formula & symmetry & case & functional & remark & result \\
\hline
Nb$_2$PtPd$_9$ & #123 & neutral Pd vacancy (V$_{Pd}$) (site 3 of 4), supercell of 24 atoms & PBEsol & - & density of states within about 0.4 eV of the Fermi level 0.538 states/eV per atom \\
CsCl-type neptunium monoarsenide & #221 & (110) slab, film thickness 9.7 Å & PBEsol & - & magnetic moment 2.0 μB per atom \\
BaTeI & #12 & Se incorporated on the I sublattice (Se$_{I}$), 1 out of 10 & PBEsol & doubtful: the cells may be in different spin or electronic states, so their differences needn't come from the stated change & theoretical widest gap near the Fermi level 0.562 eV \\
rhombohedral InLi$_2$RbCl$_6$ & R$\bar{3}$, no. 148 & - & PET-OMAD-S+D3(BJ) (machine-learned potential) & without LO-TO splitting & highest zone-center phonon 329 cm⁻¹ \\